Relaxed structures from a DFT study of a Si vacancy near the interface of Si2N2O on Si(001)

They can include metastable forms and reference structures, such as a clean host or a free molecule. Learned potentials proposed many of the starting structures, and made any amorphous part.

A periodic cell (H8N50O25Si160), relaxed in r2SCAN:
243
Lattice="11.5491 0 0 0 11.5491 0 -0.0578 0.2343 28.0609" pbc="T T T"
N 11.41 0.234 0.15
O 7.36 7.496 0.115
O 6.062 2.987 0.259
N 3.503 3.448 0.275
Si 6.75 11.487 0.74
Si 9.542 3.913 0.783
Si 5.877 7.628 0.84
Si 1.448 0.385 0.893
Si 1.365 7.808 0.899
Si 9.805 0.123 0.969
Si 10.491 7.826 0.986
Si 2.059 4.11 1.077
Si 4.894 3.471 1.294
Si 1.933 9.851 2.014
Si 9.643 5.892 2.086
Si 5.988 9.648 2.109
Si 5.596 5.68 2.163
Si 9.79 9.694 2.239
Si 9.553 2.05 2.258
Si 1.667 2.186 2.373
Si 1.93 6.034 2.355
Si 7.49 1.74 3.25
Si 3.864 2.259 3.295
Si 3.93 9.857 3.344
Si 7.645 5.766 3.419
Si 11.489 5.81 3.597
Si 7.823 9.574 3.562
Si 0.13 9.776 3.596
Si 11.381 2.079 3.725
Si 3.845 6.027 3.666
Si 3.946 0.263 4.689
Si 7.592 3.754 4.683
Si 7.745 11.572 4.839
Si 3.784 4.009 4.88
Si 7.704 7.656 4.888
Si 0.01 7.798 4.903
Si 3.895 7.992 4.885
Si 0.019 0.113 4.978
Si 11.456 3.976 5.036
Si 5.798 0.107 6.173
Si 2.029 0.173 6.179
Si 5.752 3.942 6.171
Si 9.46 3.889 6.222
Si 1.954 7.838 6.245
Si 9.617 0.058 6.281
Si 1.898 3.959 6.274
Si 9.621 7.75 6.271
Si 5.792 7.826 6.269
Si 1.943 2.037 7.615
Si 5.776 2.032 7.56
Si 9.589 2 7.619
Si 5.759 5.846 7.582
Si 9.565 5.805 7.612
Si 1.94 5.882 7.601
Si 9.597 9.692 7.64
Si 1.954 9.784 7.576
Si 5.778 9.767 7.603
Si -0.008 5.808 8.935
Si -0.008 2.015 8.953
Si 3.868 2.039 8.958
Si 7.668 2.022 8.975
Si 3.844 5.826 8.973
Si 7.658 5.847 8.991
Si 0.018 9.73 8.954
Si 3.856 9.741 8.977
Si 7.673 9.751 9.006
Si -0.006 0.11 10.329
Si 3.852 0.142 10.336
Si 0.011 7.747 10.262
Si 3.845 7.77 10.287
Si 7.656 7.787 10.314
Si 7.671 0.136 10.377
Si 0.008 3.911 10.363
Si 3.835 3.916 10.387
Si 7.675 3.915 10.381
Si 1.927 7.76 11.646
Si 9.627 7.754 11.597
Si 5.74 0.136 11.748
Si 9.626 0.117 11.699
Si 1.925 0.168 11.695
Si 9.626 3.902 11.735
Si 5.735 7.737 11.674
Si 1.908 3.904 11.786
Si 5.749 3.888 11.768
Si 1.914 9.739 12.926
Si 9.632 9.667 12.928
Si 9.592 5.875 13.025
Si 5.705 9.682 12.963
Si 5.762 5.825 13.089
Si 1.936 5.879 13.085
Si 1.903 1.999 13.238
Si 5.734 2.014 13.235
Si 9.668 1.988 13.157
Si 7.674 9.543 14.19
Si 3.783 9.691 14.321
Si 0.01 9.823 14.264
Si 7.693 5.779 14.446
Si 11.507 5.994 14.367
Si 7.746 1.937 14.513
Si 3.866 5.803 14.488
Si -0.02 2.037 14.673
Si 3.802 1.982 14.692
Si 7.663 11.363 15.586
Si 7.603 7.746 15.719
Si 3.788 7.799 15.714
Si -0.015 7.995 15.658
Si 0.016 4.189 15.83
Si 7.831 3.889 15.889
Si 3.803 11.433 15.899
Si 11.448 11.487 15.933
Si 3.826 4.001 16.069
Si 9.557 8.211 16.902
Si 5.852 10.681 16.893
Si 1.863 7.858 17.075
Si 5.659 8.161 17.069
Si 5.912 3.663 17.226
Si 9.369 11.104 17.16
Si 9.751 4.412 17.305
Si 1.817 4.63 17.311
Si 1.836 11.089 17.257
O 9.283 0.99 17.997
N 1.705 6.29 18.015
N 1.913 9.433 17.989
N 9.104 9.577 18.055
N 6.095 2.179 18.263
H 10.087 3.336 18.262
O 1.524 3.483 18.473
Si 9.775 6.57 18.456
O 5.342 7.258 18.452
N 1.95 0.633 18.612
N 6.326 4.682 18.63
Si 6.165 0.476 18.731
N 8.269 7.136 19.107
Si 1.749 2.186 19.411
Si 5.516 5.96 19.441
Si 8.856 1.434 19.485
Si 6.655 3.248 19.505
Si 8.312 8.834 19.49
N 11.039 7.04 19.622
N 4.885 11.188 19.63
Si 3.341 0.32 19.713
Si 1.134 6.543 19.666
Si 1.687 9.437 19.7
N 7.503 0.457 19.883
H 7.939 6.656 19.94
N 3.391 2.025 19.967
N 8.257 2.996 19.958
N 4.114 5.11 19.983
O 6.835 9.357 19.987
O 0.116 9.636 20.08
N 2.143 7.885 20.332
O 10.137 1.142 20.434
N 2.568 10.607 20.626
Si 4.13 3.392 20.659
Si 10.86 8.371 20.727
O 5.724 3.105 20.848
N 1.347 5.301 20.77
Si 5.524 9.982 20.792
N 0.819 2.476 20.918
O 6.252 6.427 20.881
N 9.247 8.78 20.946
Si 3.009 5.448 21.23
N 4.761 8.559 21.507
Si 7.494 0.317 21.6
Si 10.862 2.047 21.571
Si 8.45 3.253 21.67
O 10.063 3.477 21.773
Si 1.339 3.891 21.769
Si 3.094 8.095 21.814
N 3.057 3.855 21.863
N 6.04 11.101 22.039
H 7.716 4.434 22.1
Si 5.925 7.378 22.194
O -0.043 8.084 22.191
Si 2.44 10.737 22.3
N 8.714 10.953 22.337
N 8.054 1.757 22.48
N 3.087 6.545 22.51
Si 8.693 9.265 22.491
N 7.253 8.321 22.826
O 1.094 11.429 22.804
O 3.639 11.595 22.891
N 2.523 9.198 22.971
N 10.77 1.406 23.195
Si 5.171 0.265 23.313
Si 9.161 0.702 23.387
N 5.175 1.986 23.386
H 6.052 2.488 23.353
N 0.793 4.257 23.422
N 5.378 6.328 23.59
Si 11.046 7.993 23.744
H 7 8.483 23.802
Si 0.832 1.075 23.865
N 2.216 2.111 23.933
N 10.395 6.436 23.925
N 9.749 9.117 23.915
Si 3.753 5.945 24.005
O 7.768 5.62 24.136
Si 3.885 2.588 24.294
N 3.485 4.29 24.426
Si 11.276 5.075 24.411
Si 1.883 3.654 24.64
Si 2.123 9.306 24.621
N 0.831 8.139 24.83
Si 9.145 5.828 24.898
Si 6.383 5.913 24.896
H 1.639 10.615 24.927
N 5.482 11.356 24.939
N 8.573 11.567 24.892
N 9.892 4.286 25.063
H 5.256 10.419 25.249
Si 9.275 10.048 25.28
O 0.612 0.737 25.435
N 3.183 6.76 25.421
O 6.469 7.301 25.749
O 3.401 9.291 25.704
N 0.622 5.53 25.857
Si 1.486 6.957 25.884
N 4.164 2.103 25.97
O 6.148 4.677 25.96
Si 5.477 1.034 26.143
N 6.937 1.999 26.094
O 8.177 9.239 26.174
Si 8.307 0.991 26.327
N 9.836 1.738 26.341
N 1.627 3.241 26.311
O 8.906 6.681 26.263
O 10.496 10.502 26.257
Si 11.037 0.492 26.536
Si 9.757 3.42 26.506
Si 7.75 7.763 26.632
Si 3.521 7.951 26.636
Si 6.821 3.514 26.943
Si 2.963 2.484 27.124
Si 0.782 4.425 27.223
N 8.386 3.91 27.448
N 1.968 7.679 27.384
H 10.037 8.195 27.632
O 5.529 0.352 27.652
N 10.804 3.97 27.73
O 4.703 8.047 27.706
O 2.477 1.06 27.793
N 8.241 0.279 27.973

A periodic cell (H8N50O25Si160, charge +1, net moment 1 μB), relaxed in r2SCAN:
243
Lattice="11.5491 0 0 0 11.5491 0 -0.0578 0.2343 28.0609" pbc="T T T"
O 7.352 7.523 0.111
N 11.373 0.241 0.16
O 6.048 2.908 0.272
N 3.495 3.439 0.271
Si 6.734 11.049 0.419
Si 9.503 3.939 0.767
Si 5.867 7.585 0.837
Si 1.421 0.393 0.898
Si 1.352 7.813 0.894
Si 9.766 0.098 0.963
Si 10.477 7.832 0.985
Si 2.051 4.116 1.068
Si 4.885 3.445 1.289
Si 1.905 9.861 2.008
Si 9.636 5.906 2.093
Si 5.969 9.603 2.149
Si 9.493 2.067 2.219
Si 5.607 5.655 2.177
Si 9.785 9.696 2.249
Si 1.926 6.042 2.349
Si 1.655 2.199 2.376
Si 3.867 2.268 3.31
Si 3.888 9.88 3.349
Si 7.653 5.837 3.442
Si 7.653 1.975 3.611
Si 11.488 5.83 3.599
Si 7.827 9.642 3.576
Si 0.121 9.798 3.61
Si 11.345 2.098 3.711
Si 3.843 6.041 3.66
Si 3.932 0.278 4.706
Si 7.72 0.051 4.918
Si 3.804 4.03 4.887
Si 7.66 3.95 4.874
Si 7.697 7.724 4.91
Si 0.004 7.818 4.91
Si 3.894 8.005 4.886
Si -0.003 0.142 4.981
Si 11.459 3.995 5.034
Si 5.763 0.136 6.217
Si 2.01 0.197 6.186
Si 5.737 3.998 6.236
Si 1.95 7.861 6.248
Si 9.622 0.091 6.324
Si 1.906 3.976 6.271
Si 9.534 3.974 6.329
Si 9.623 7.792 6.289
Si 5.781 7.862 6.286
Si 1.939 2.062 7.623
Si 5.769 2.067 7.592
Si 1.941 5.903 7.603
Si 5.745 5.897 7.625
Si 1.946 9.805 7.583
Si 5.763 9.791 7.633
Si 9.589 2.037 7.656
Si 9.591 5.883 7.68
Si 9.596 9.721 7.671
Si -0.002 2.041 8.976
Si 7.663 2.049 9
Si 3.856 2.066 8.978
Si 0.017 5.852 8.972
Si 3.829 5.86 8.998
Si 7.656 5.882 9.018
Si 0.022 9.756 8.973
Si 3.84 9.766 8.996
Si 7.666 9.776 9.026
Si -0.004 0.135 10.346
Si 0.021 7.782 10.293
Si 3.83 7.799 10.309
Si 7.649 7.817 10.338
Si 3.845 0.167 10.351
Si 7.666 0.16 10.394
Si 0.008 3.94 10.38
Si 3.826 3.944 10.402
Si 7.669 3.943 10.399
Si 9.625 7.775 11.61
Si 9.623 0.136 11.71
Si 1.923 0.191 11.712
Si 9.622 3.923 11.746
Si 1.926 7.79 11.677
Si 5.725 7.76 11.689
Si 5.733 0.157 11.76
Si 1.903 3.926 11.802
Si 5.741 3.91 11.78
Si 9.628 9.686 12.936
Si 1.912 9.766 12.944
Si 9.585 5.894 13.033
Si 5.697 9.703 12.974
Si 5.753 5.845 13.098
Si 1.929 5.899 13.099
Si 5.726 2.034 13.244
Si 9.663 2.007 13.164
Si 1.896 2.02 13.25
Si 7.668 9.556 14.192
Si 3.778 9.709 14.332
Si 0.004 9.838 14.27
Si 11.498 6.007 14.373
Si 7.739 1.951 14.517
Si 3.859 5.818 14.496
Si 7.685 5.793 14.451
Si 3.795 1.997 14.699
Si -0.028 2.051 14.679
Si 7.657 11.375 15.584
Si 3.781 7.812 15.718
Si 7.595 7.759 15.722
Si -0.022 8.006 15.657
Si 0.005 4.199 15.831
Si 7.822 3.9 15.891
Si 3.794 11.449 15.905
Si 11.438 11.5 15.933
Si 3.815 4.014 16.071
Si 9.553 8.22 16.899
Si 5.843 10.688 16.883
Si 1.853 7.865 17.072
Si 5.651 8.17 17.071
Si 5.898 3.674 17.221
Si 9.362 11.112 17.156
Si 9.741 4.416 17.304
Si 1.806 4.639 17.309
Si 1.822 11.097 17.252
O 9.282 1.005 17.983
N 1.696 6.297 18.012
N 1.896 9.439 17.982
N 9.098 9.584 18.052
N 6.078 2.188 18.254
H 10.081 3.343 18.263
Si 9.765 6.571 18.446
O 1.51 3.494 18.472
O 5.33 7.268 18.454
N 1.931 0.642 18.605
N 6.31 4.689 18.627
Si 6.149 0.484 18.713
N 8.256 7.136 19.091
Si 1.735 2.193 19.402
Si 5.503 5.967 19.438
Si 8.845 1.446 19.466
Si 6.638 3.253 19.498
Si 8.302 8.832 19.477
N 11.026 7.035 19.617
N 4.863 11.187 19.605
Si 3.322 0.324 19.702
Si 1.122 6.545 19.662
Si 1.664 9.437 19.69
N 7.495 0.461 19.856
N 8.241 3.003 19.949
H 7.925 6.657 19.924
N 3.377 2.031 19.96
N 4.101 5.117 19.984
O 6.824 9.357 19.967
O 0.094 9.633 20.074
N 2.127 7.889 20.33
O 10.12 1.151 20.424
N 2.541 10.609 20.609
Si 4.114 3.397 20.651
Si 10.844 8.364 20.719
O 5.708 3.106 20.843
N 1.336 5.305 20.77
Si 5.506 9.976 20.757
N 0.807 2.48 20.915
O 6.244 6.425 20.881
N 9.229 8.765 20.94
Si 2.996 5.454 21.231
N 4.75 8.557 21.493
Si 7.486 0.312 21.567
Si 10.847 2.056 21.559
Si 8.434 3.254 21.659
O 10.045 3.482 21.77
Si 1.327 3.895 21.763
Si 3.083 8.102 21.807
N 3.046 3.859 21.865
N 6.027 11.104 21.992
H 7.696 4.428 22.102
Si 5.911 7.376 22.189
O 11.497 8.082 22.185
Si 2.415 10.745 22.278
N 8.698 10.944 22.314
N 8.037 1.75 22.459
N 3.069 6.554 22.512
Si 8.676 9.257 22.479
N 7.237 8.318 22.828
O 1.068 11.41 22.817
O 3.609 11.651 22.805
N 2.533 9.216 22.971
Si 5.143 0.283 23.23
N 10.751 1.408 23.183
H 6.021 2.522 23.292
Si 9.147 0.696 23.353
N 5.162 2 23.382
N 0.777 4.26 23.42
N 5.361 6.318 23.592
Si 11.038 7.993 23.735
H 6.973 8.499 23.797
Si 0.805 1.071 23.858
N 2.188 2.108 23.934
N 10.378 6.438 23.926
N 9.739 9.116 23.905
Si 3.733 5.945 24.001
O 7.745 5.6 24.154
Si 3.857 2.591 24.273
N 3.461 4.288 24.432
Si 11.261 5.077 24.406
Si 1.859 3.652 24.639
Si 2.122 9.313 24.617
N 0.826 8.145 24.822
N 5.451 11.337 24.835
Si 9.129 5.826 24.896
Si 6.354 5.887 24.901
H 1.65 10.624 24.943
N 8.565 11.56 24.864
N 9.878 4.284 25.062
H 5.221 10.399 25.141
Si 9.26 10.039 25.263
O 0.573 0.738 25.433
N 3.169 6.754 25.427
O 3.404 9.285 25.703
O 6.44 7.266 25.773
N 0.604 5.534 25.859
Si 1.472 6.96 25.88
Si 5.442 0.996 26.038
N 4.136 2.076 25.955
O 6.108 4.644 25.965
N 6.9 1.964 26.093
O 8.139 9.234 26.145
Si 8.288 0.982 26.272
N 1.603 3.237 26.314
O 8.897 6.683 26.264
O 10.461 10.5 26.267
N 9.799 1.737 26.363
Si 11.008 0.489 26.538
Si 9.729 3.424 26.503
Si 7.731 7.753 26.619
Si 3.509 7.947 26.635
Si 6.783 3.481 26.944
Si 2.942 2.474 27.114
Si 0.758 4.426 27.22
N 8.348 3.908 27.438
N 1.951 7.687 27.381
O 5.492 11.682 27.473
H 10.006 8.22 27.638
N 10.773 3.979 27.731
O 4.681 8.041 27.726
O 2.454 1.056 27.797
N 8.216 11.727 27.905

A periodic cell (H8N50O25Si160, charge +1, net moment 1 μB), relaxed in r2SCAN:
243
Lattice="11.5491 0 0 0 11.5491 0 -0.0578 0.2343 28.0609" pbc="T T T"
O 7.351 7.511 0.121
N 11.394 0.249 0.16
O 6.051 2.987 0.267
N 3.492 3.46 0.281
Si 6.734 11.455 0.71
Si 9.528 3.924 0.785
Si 5.867 7.634 0.843
Si 1.432 0.398 0.898
Si 1.355 7.819 0.901
Si 9.788 0.131 0.972
Si 10.479 7.836 0.992
Si 2.05 4.125 1.077
Si 4.885 3.483 1.296
Si 1.922 9.861 2.025
Si 9.634 5.901 2.096
Si 5.977 9.652 2.12
Si 5.593 5.687 2.17
Si 9.78 9.702 2.248
Si 9.532 2.062 2.264
Si 1.661 2.202 2.384
Si 1.924 6.047 2.363
Si 7.478 1.766 3.284
Si 3.862 2.274 3.301
Si 7.64 5.778 3.429
Si 3.918 9.875 3.351
Si 11.483 5.823 3.602
Si 7.814 9.593 3.57
Si 0.12 9.791 3.604
Si 11.366 2.089 3.725
Si 3.842 6.039 3.671
Si 3.936 0.278 4.701
Si 7.6 3.773 4.707
Si 3.787 4.025 4.891
Si 7.697 7.669 4.894
Si 0.002 7.811 4.912
Si 3.888 8.006 4.891
Si 7.731 11.584 4.856
Si 0.007 0.127 4.989
Si 11.459 3.989 5.044
Si 5.786 0.12 6.186
Si 2.021 0.187 6.185
Si 9.465 3.905 6.237
Si 5.753 3.956 6.184
Si 9.607 0.073 6.292
Si 1.899 3.97 6.282
Si 5.786 7.839 6.273
Si 9.614 7.764 6.277
Si 1.948 7.851 6.25
Si 1.936 2.049 7.624
Si 5.769 2.045 7.571
Si 9.584 2.013 7.63
Si 9.567 5.822 7.623
Si 1.935 5.897 7.608
Si 5.753 5.861 7.59
Si 9.589 9.703 7.647
Si 1.944 9.796 7.581
Si 5.769 9.778 7.611
Si -0.01 5.824 8.944
Si -0.013 2.029 8.962
Si 7.662 2.035 8.984
Si 3.862 2.052 8.967
Si 3.84 5.839 8.98
Si 7.654 5.86 8.996
Si 0.012 9.742 8.959
Si 3.848 9.752 8.982
Si 7.666 9.762 9.012
Si -0.013 0.122 10.333
Si 3.844 0.152 10.339
Si 0.006 7.762 10.268
Si 3.837 7.784 10.292
Si 7.651 7.799 10.319
Si 7.665 0.146 10.381
Si 0.001 3.925 10.368
Si 3.826 3.929 10.392
Si 7.667 3.929 10.386
Si 9.622 7.763 11.604
Si 9.62 0.127 11.706
Si 1.919 0.181 11.699
Si 9.62 3.915 11.74
Si 5.729 7.747 11.68
Si 1.92 7.775 11.653
Si 5.733 0.146 11.753
Si 1.9 3.918 11.791
Si 5.741 3.901 11.773
Si 9.624 9.677 12.931
Si 1.906 9.753 12.927
Si 9.582 5.885 13.03
Si 5.698 9.693 12.967
Si 5.754 5.837 13.093
Si 1.927 5.892 13.088
Si 1.894 2.013 13.239
Si 5.724 2.024 13.236
Si 9.659 2.002 13.158
Si 7.669 9.551 14.199
Si 3.772 9.703 14.327
Si 0.005 9.836 14.27
Si 11.5 6.006 14.373
Si 7.737 1.948 14.518
Si 3.855 5.816 14.494
Si 7.684 5.788 14.453
Si 3.791 1.996 14.696
Si -0.028 2.051 14.678
Si 7.65 11.375 15.586
Si 3.777 7.811 15.717
Si 7.59 7.754 15.727
Si -0.029 8.007 15.66
Si 0.003 4.2 15.833
Si 7.82 3.898 15.894
Si 3.794 11.446 15.9
Si 11.435 11.503 15.932
Si 3.815 4.013 16.071
Si 9.547 8.222 16.908
Si 5.841 10.693 16.9
Si 1.85 7.87 17.083
Si 5.646 8.17 17.077
Si 5.899 3.673 17.235
Si 9.356 11.114 17.169
Si 9.74 4.422 17.312
Si 1.806 4.644 17.319
Si 1.821 11.101 17.265
O 9.269 1.001 17.999
N 1.692 6.304 18.018
N 1.897 9.445 17.99
N 9.09 9.587 18.056
N 6.083 2.19 18.266
H 10.081 3.345 18.265
O 1.513 3.495 18.475
Si 9.764 6.58 18.464
O 5.329 7.268 18.456
N 1.936 0.645 18.614
N 6.313 4.693 18.634
Si 6.153 0.489 18.737
N 8.256 7.147 19.107
Si 1.737 2.199 19.416
Si 5.503 5.97 19.448
Si 8.845 1.447 19.489
Si 6.644 3.259 19.51
Si 8.298 8.843 19.497
N 11.028 7.05 19.626
N 4.871 11.197 19.629
Si 3.328 0.331 19.718
Si 1.122 6.555 19.676
Si 1.672 9.448 19.706
N 7.492 0.468 19.884
H 7.922 6.666 19.939
N 3.38 2.037 19.968
N 8.246 3.008 19.96
N 4.101 5.12 19.988
O 6.821 9.368 19.983
O 0.1 9.645 20.079
N 2.13 7.897 20.336
O 10.127 1.153 20.434
N 2.552 10.619 20.628
Si 4.118 3.402 20.664
Si 10.846 8.382 20.732
N 1.336 5.311 20.774
Si 5.511 9.991 20.793
N 0.807 2.487 20.921
O 5.712 3.114 20.851
O 6.242 6.437 20.885
N 9.233 8.789 20.95
Si 2.998 5.458 21.237
N 4.749 8.567 21.508
Si 7.482 0.327 21.602
Si 10.85 2.058 21.574
Si 8.44 3.265 21.674
O 10.052 3.488 21.775
Si 1.327 3.902 21.775
Si 3.084 8.107 21.819
N 3.045 3.865 21.868
N 6.028 11.112 22.036
H 7.704 4.445 22.104
Si 5.914 7.388 22.2
O 11.495 8.097 22.195
Si 2.426 10.749 22.303
N 8.702 10.962 22.339
N 8.043 1.766 22.48
N 3.074 6.557 22.516
Si 8.68 9.275 22.497
N 7.24 8.333 22.831
O 1.08 11.436 22.811
O 3.625 11.614 22.884
N 2.516 9.211 22.976
N 10.758 1.418 23.198
Si 5.157 0.277 23.307
Si 9.15 0.712 23.387
N 5.164 1.999 23.391
H 6.04 2.502 23.353
N 0.78 4.269 23.427
N 5.366 6.338 23.596
Si 11.036 8.005 23.748
H 6.981 8.502 23.804
Si 0.818 1.084 23.869
N 2.202 2.122 23.938
N 10.383 6.448 23.93
N 9.739 9.129 23.92
Si 3.74 5.956 24.01
O 7.755 5.63 24.144
Si 3.872 2.6 24.294
N 3.471 4.301 24.432
Si 11.264 5.088 24.414
Si 1.87 3.665 24.643
Si 2.113 9.319 24.626
N 0.822 8.152 24.834
Si 9.132 5.841 24.903
Si 6.37 5.922 24.902
H 1.631 10.628 24.935
N 5.469 11.364 24.93
N 8.565 11.577 24.894
N 9.88 4.298 25.069
H 5.25 10.425 25.24
Si 9.265 10.057 25.285
O 0.597 0.749 25.441
N 3.171 6.77 25.428
O 3.392 9.301 25.71
O 6.454 7.309 25.759
N 0.609 5.543 25.863
Si 1.474 6.969 25.888
N 4.15 2.11 25.973
O 6.133 4.685 25.968
Si 5.462 1.039 26.133
N 6.923 2.005 26.101
O 8.163 9.251 26.178
Si 8.295 1.002 26.323
N 1.614 3.252 26.316
O 8.896 6.694 26.27
O 10.481 10.514 26.27
N 9.821 1.75 26.352
Si 11.022 0.504 26.54
Si 9.743 3.433 26.51
Si 7.737 7.774 26.635
Si 3.511 7.962 26.64
Si 6.806 3.522 26.948
Si 2.951 2.495 27.124
Si 0.768 4.437 27.224
N 1.955 7.692 27.389
N 8.372 3.92 27.455
O 5.513 0.335 27.636
H 10.023 8.207 27.64
N 10.792 3.979 27.738
O 4.687 8.054 27.718
O 2.464 1.076 27.806
N 8.229 0.278 27.973

A periodic cell (H8N50O25Si160, charge +2), relaxed in r2SCAN:
243
Lattice="11.5491 0 0 0 11.5491 0 -0.0578 0.2343 28.0609" pbc="T T T"
O 7.361 7.483 0.109
N 11.321 0.183 0.177
O 5.891 3.003 0.352
Si 6.698 10.96 0.417
N 2.674 2.817 0.632
Si 1.395 0.078 0.817
Si 9.51 3.979 0.783
Si 2.128 4.419 0.803
Si 5.897 7.46 0.867
Si 1.348 7.71 0.899
Si 9.722 0.093 0.985
Si 10.486 7.831 0.995
Si 5.834 3.144 2.015
Si 1.934 9.695 2.044
Si 2.091 1.94 2.12
Si 9.673 5.931 2.131
Si 9.611 2.11 2.194
Si 5.984 9.503 2.16
Si 5.813 5.596 2.347
Si 9.796 9.697 2.267
Si 2.002 6.01 2.43
Si 0.076 2.175 3.446
Si 4.026 2.196 3.406
Si 7.64 2.208 3.414
Si 3.933 9.838 3.368
Si 11.522 5.831 3.628
Si 7.787 5.965 3.581
Si 7.841 9.7 3.584
Si 0.148 9.795 3.613
Si 3.953 5.979 3.705
Si 4.004 0.22 4.768
Si 7.712 0.209 4.782
Si 0.125 0.234 4.854
Si 3.881 3.993 4.946
Si 7.779 4.023 4.918
Si 0.072 7.835 4.93
Si 3.951 7.973 4.904
Si 0.04 3.95 4.975
Si 7.779 7.838 4.995
Si 5.852 0.146 6.226
Si 2.059 0.2 6.186
Si 9.677 0.198 6.165
Si 1.974 3.968 6.296
Si 5.835 4.005 6.26
Si 9.663 3.966 6.309
Si 9.709 7.833 6.327
Si 2.012 7.859 6.268
Si 5.836 7.873 6.32
Si 9.662 2.042 7.639
Si 1.996 2.054 7.639
Si 5.83 2.072 7.606
Si 1.998 5.904 7.617
Si 5.808 5.904 7.645
Si 1.999 9.817 7.586
Si 5.835 9.81 7.646
Si 9.677 9.825 7.598
Si 9.68 5.887 7.665
Si 0.051 2.042 8.982
Si 3.913 2.075 8.988
Si 7.733 2.054 8.994
Si 0.076 5.864 8.986
Si 3.886 5.868 9.01
Si 7.736 5.879 9.009
Si 0.068 9.798 8.96
Si 3.898 9.793 8.997
Si 7.756 9.802 9.001
Si 0.06 7.811 10.28
Si 3.879 7.818 10.305
Si 7.725 7.831 10.312
Si 0.049 0.149 10.362
Si 3.893 0.181 10.365
Si 7.725 0.169 10.393
Si 0.054 3.945 10.385
Si 7.726 3.946 10.399
Si 3.872 3.953 10.413
Si 9.674 7.783 11.614
Si 9.67 0.143 11.72
Si 1.969 0.203 11.727
Si 1.965 7.813 11.668
Si 5.787 7.774 11.666
Si 5.787 0.164 11.761
Si 1.944 3.933 11.81
Si 5.792 3.915 11.779
Si 9.669 3.927 11.754
Si 9.662 9.692 12.944
Si 9.62 5.9 13.037
Si 5.738 9.706 12.968
Si 1.944 9.776 12.954
Si 1.959 5.916 13.093
Si 5.797 5.858 13.087
Si 5.766 2.04 13.248
Si 9.699 2.012 13.175
Si 1.93 2.03 13.262
Si 7.699 9.556 14.198
Si 3.815 9.71 14.33
Si 0.032 9.846 14.28
Si -0.019 6.017 14.379
Si 7.771 1.954 14.526
Si 3.893 5.829 14.483
Si 7.717 5.795 14.455
Si 3.829 2.001 14.703
Si 0.003 2.058 14.693
Si 7.673 11.375 15.588
Si 3.801 7.814 15.718
Si 7.613 7.759 15.728
Si -0.007 8.014 15.668
Si 0.02 4.209 15.838
Si 7.839 3.902 15.903
Si 3.817 11.447 15.906
Si 11.452 11.505 15.947
Si 3.835 4.026 16.062
Si 9.562 8.226 16.912
Si 5.86 10.682 16.889
Si 1.869 7.867 17.076
Si 5.665 8.163 17.078
Si 5.905 3.671 17.226
Si 9.366 11.114 17.168
Si 9.754 4.422 17.317
Si 1.822 4.644 17.309
Si 1.839 11.087 17.253
O 9.258 1.004 17.995
N 1.704 6.304 18.017
N 1.914 9.435 17.994
N 9.097 9.589 18.066
N 6.062 2.181 18.262
H 10.093 3.347 18.275
O 1.534 3.485 18.461
Si 9.763 6.578 18.461
O 5.335 7.262 18.461
N 1.936 0.623 18.611
N 6.302 4.68 18.64
Si 6.135 0.475 18.721
N 8.254 7.145 19.105
Si 1.735 2.178 19.388
Si 5.498 5.96 19.445
Si 8.819 1.436 19.479
Si 6.618 3.242 19.51
Si 8.296 8.841 19.491
N 11.023 7.05 19.632
N 4.855 11.173 19.615
Si 3.318 0.315 19.719
Si 1.116 6.556 19.659
Si 1.666 9.44 19.7
N 7.467 0.459 19.879
H 7.918 6.661 19.933
N 3.368 2.02 19.972
N 8.223 2.997 19.955
N 4.096 5.111 19.998
O 6.819 9.358 20.004
O 0.095 9.645 20.074
O 10.088 1.128 20.438
N 2.117 7.892 20.35
N 2.54 10.604 20.637
Si 4.1 3.39 20.659
N 1.324 5.299 20.748
Si 10.842 8.384 20.729
Si 5.491 9.973 20.781
N 0.781 2.462 20.885
O 5.692 3.091 20.863
O 6.239 6.412 20.891
N 9.226 8.783 20.955
Si 2.977 5.446 21.23
Si 10.825 2.047 21.549
N 4.742 8.541 21.51
Si 7.443 0.323 21.589
Si 8.413 3.257 21.661
Si 1.303 3.881 21.716
O 10.027 3.475 21.766
Si 3.074 8.096 21.826
N 3.019 3.848 21.865
N 5.983 11.117 22.028
H 7.689 4.441 22.101
Si 5.9 7.357 22.197
O 11.492 8.124 22.205
Si 2.404 10.735 22.306
N 8.647 10.948 22.347
N 8.002 1.763 22.475
N 3.04 6.539 22.52
Si 8.649 9.259 22.488
N 7.224 8.297 22.844
O 1.033 11.363 22.838
O 3.576 11.663 22.848
N 2.557 9.209 23.011
N 10.719 1.4 23.174
Si 5.109 0.285 23.284
H 5.957 2.555 23.34
Si 9.108 0.709 23.363
N 0.715 4.222 23.353
N 5.129 2 23.498
N 5.338 6.278 23.601
Si 11.014 8.023 23.746
H 6.95 8.491 23.807
Si 0.753 1.039 23.853
N 2.139 2.077 23.947
N 10.335 6.456 23.894
N 9.702 9.13 23.928
Si 3.707 5.916 23.994
O 7.706 5.561 24.196
Si 3.791 2.574 24.348
Si 11.207 5.069 24.314
N 3.389 4.27 24.455
Si 1.78 3.638 24.591
Si 2.144 9.326 24.655
N 0.805 8.186 24.842
Si 9.103 5.841 24.89
Si 6.313 5.863 24.929
N 5.391 11.346 24.904
N 8.524 11.599 24.895
H 1.737 10.662 24.982
N 9.854 4.297 25.067
H 5.164 10.407 25.21
Si 9.195 10.056 25.274
O 0.472 0.694 25.416
N 3.158 6.741 25.417
N 0.618 5.523 25.718
Si 1.462 6.964 25.834
O 6.404 7.256 25.781
O 3.403 9.252 25.782
O 6.05 4.651 26.03
Si 5.353 1.003 26.116
N 4.005 2.059 26.063
O 8.06 9.253 26.147
N 6.812 1.977 26.202
O 8.894 6.721 26.243
Si 8.221 1.005 26.315
N 1.459 3.173 26.257
O 10.381 10.486 26.306
N 9.744 1.755 26.439
Si 10.936 0.472 26.55
Si 9.691 3.45 26.52
Si 7.701 7.756 26.607
Si 3.509 7.881 26.664
Si 6.713 3.506 27.044
Si 2.63 2.205 27.093
Si 0.713 4.472 27.08
N 1.934 7.607 27.384
N 8.312 3.931 27.486
O 5.427 11.657 27.54
O 2.272 0.676 27.568
H 10.028 8.195 27.643
N 10.768 4.066 27.72
O 4.654 7.868 27.798
N 8.166 11.713 27.94
